Calculated properties

crystal	system	theory	remark	result
polar orthorhombic Hf₀.₅Zr₀.₅O₂ (space group 29) with cation-site B at 12.5% and compensating O vacancies on 3.12% of the O sublattice	stress-free, one Hf₁₄Zr₁₄B₄O₆₂ SQS, homogeneous ferroelectric reversal along the tetragonal-mediated path	HSE06 on r2SCAN+rVV10 geometries	the tetragonal structure is no minimum here, so the path may pass by others	calculated band gap (at the transition state) 5.5 eV
anatase polymorph of TiO₂ with 1 Sc and 1 V incorporated substitutionally at Ti sites for every 8 formula units	lowest-energy arrangement identified, zero stress, space group P4̄2m	DD-PBE0 on r2SCAN+rVV10 geometries	not checked against measurements	calculated band gap 3.1 eV
wurtzite MgO with 6 Be for Mg in 16 formula units	SQS, no configurational averaging, zero stress, space group: P1	HSE06 on r2SCAN+rVV10 geometries	not checked against measurements; the wurtzite cell's phonons weren't tested	calculated band gap 5.8 eV
a (001) superlattice of rutile TiO2 and SiO2	3 and 1 cation planes in turn, stress-free, space group Amm2	DD-PBE0 on r2SCAN+rVV10 geometries	not checked against measurements	calculated band gap 3.1 eV